DFT results

compound; space group; method; result
Ba3NbO6; P1; HSE06; computed least direct gap 2.41 eV
Ba2La4Al3Ti2WO18; P-3; HSE06; formation energy -3.20 eV per atom
triclinic WFeBa3N5; P-1; r2SCAN; formation energy -0.93 eV per atom
orthorhombic AgCoAs; Pnma; r2SCAN+rVV10; "largest atomic moment 0.98 μB; magnetisation 0.00 T; size of the spin polarisation at Fermi level 0.00 %; lead of parallel spins over the best other order -19 meV per magnetic atom"